Task: estimate the DFT (r2SCAN) result for Sc₃Ni₂In₃ [No. 189].
Answer: heat of formation -0.5 eV atom⁻¹

Task: estimate the DFT (r2SCAN) result for ZrPd₆In₅ [No. 71].
Answer: heat of formation -0.6 eV atom⁻¹

Q: What does DFT (r2SCAN) give for Au₆Zn₅ [No. 71]?
A: The heat of formation is -0.2 eV atom⁻¹.

Q: What does r²SCAN+U give for NiGeIrO₆ [No. 163]?
A: The heat of formation is -1.2 eV atom⁻¹.

Task: estimate the r²SCAN+U result for TlCoTc₂O₈ [No. 12].
Answer: heat of formation -1.5 eV atom⁻¹

Q: What does DFT (r2SCAN) give for La₃Ag₉Au₂ [No. 71]?
A: The heat of formation is -0.3 eV atom⁻¹.

Q: What does DFT (r2SCAN) give for BiPt₂O₄ [No. 88]?
A: The heat of formation is -0.9 eV atom⁻¹.

Task: estimate the r²SCAN+rVV10 result for RbSrVSe4 [P21/m].
Answer: heat of formation -1.4 eV atom⁻¹